Computed values

crystal	space group	case	functional	remark	result
Sr2AlBiO6	Fm-3m	-	LDA	-	theoretical band gap 0.22 eV
Mg₂ZnO₃	P3̄m1	ε_biax = -1.2% in the (0001) plane	GW (G0W0 from PBE)	-	theoretical band gap 5.66 eV
Ba₃Mo₂O₇	I4/mmm	-	PBE	doubtful: it includes the strain energy of another functional's geometry	E_f -2.39 eV/atom
ordered Sn₀.₁₂₅Si₀.₈₇₅C	P3m1	-	PET-OMat-S+D3(BJ) (machine-learned potential)	-	elastic modulus C44 129.3 GPa